Computed values

At the HSE06 level, VSiO3 [R-3] shows a largest atomic moment of 2.12 μB, a magnetisation of 0.00 T and a lead of parallel spins over the best other order of -364 meV per magnetic atom.
According to r2SCAN, the scandium oxide Sc3O5 [P1] has a largest atomic moment of 0.31 μB and a lead of parallel spins over the best other order of -7 meV per magnetic atom.